DFT results

When the vacancy–Cl complex (V(C)–Cl(C)) in 4H-SiC (4H polytype, charge +2, spin 1/2, on the quasi-cubic site of C and the quasi-cubic site of C, about C1 symmetry, nucleus: Cl with 3 Si at 2.23 to 2.29 Å, part of the defect, 3.59 Å from the atom with the most spin) is calculated with PBEsol on HSE06 geometries (remark: the isotropic part lacks core polarization; in a test radical the isotropic part was over 25% off the all-electron value), the ³⁵Cl isotropic hyperfine coupling constant is -4.30 MHz and the anisotropic ³⁵Cl hyperfine parameter b (A∥ = a + 2b) is -0.32 MHz. When the H–Cl complex (H(i)–Cl(O)) in sapphire (Al2O3) (charge +1, spin 1/2, about C1 symmetry, nucleus: Cl with 4 Al at 2.14 to 2.26 Å, part of the defect, 3.64 Å from the atom with the most spin) is calculated with r2SCAN on HSE06 geometries (remark: this charge is never the stable one; the isotropic part lacks core polarization; in a test radical the isotropic part was over 25% off the all-electron value), the ³⁵Cl isotropic hyperfine coupling constant is -0.53 MHz and the anisotropic ³⁵Cl hyperfine parameter b (A∥ = a + 2b) is 0.07 MHz. When a Cl substitutional (Cl(C)) in C [Fd-3m] (charge +1, spin 1, about C2v symmetry, nucleus: Cl with 4 C at 1.69 to 2.03 Å, part of the defect, 2.03 Å from the atom with the most spin) is calculated with r2SCAN on HSE06 geometries (remark: the isotropic part lacks core polarization; in a test radical the isotropic part was over 25% off the all-electron value), the ³⁵Cl isotropic hyperfine coupling constant is 264 MHz and the anisotropic ³⁵Cl hyperfine parameter b (A∥ = a + 2b) is -8.77 MHz. We ran DD-PBE0 on HSE06 geometries on a Cl-for-N substitution (Cl(N)) in AlN (charge -1, spin 1/2, about Cs symmetry, nucleus: Cl with 4 Al at 2.10 to 2.36 Å, part of the defect, 2.31 Å from the atom with the most spin) (remark: the isotropic part lacks core polarization) and found that its ³⁵Cl isotropic hyperfine coupling constant is -0.91 MHz and its anisotropic ³⁵Cl hyperfine parameter b (A∥ = a + 2b) is 6.57 MHz.